At the DFT (r2SCAN) level, the V_{Zn}⁰ defect in SmZn₁₂ (I4/mmm) (at (0.25, 0.25, 0.25), Wyckoff 8f, μ_Zn at the Zn-rich limit) shows a ΔE_f of 0.8 eV.